Ti₃NbMoGa₃ (P4mm) was studied in DFT (PBEsol), where its cell volume per atom equals 15.7 Å3/atom.